HISS+SOC gives a (110)-oriented SrAgBi surface (F-43m, No. 216) (7.5 Å thick film) a calculated smallest valence-to-conduction band gap at the same k-point of 0.768 eV.

DFT-HSE06 predicts that a (11-20)-oriented FrLuS<sub>2</sub> surface (R-3m, No. 166) (4.0 Å thick film) has a calculated smallest valence-to-conduction band gap at the same k-point of 3.712 eV.

DFT-HSE06 gives a (100)-oriented Hg<sub>2</sub>SeTe surface (Pmn2<sub>1</sub>, No. 31) (13.4 Å thick film) a calculated smallest valence-to-conduction band gap at the same k-point of 1.031 eV.

HSE12 predicts that K<sub>2</sub>YO<sub>6</sub>I (Fm-3m, No. 225) has a calculated smallest valence-to-conduction band gap at the same k-point of 5.005 eV.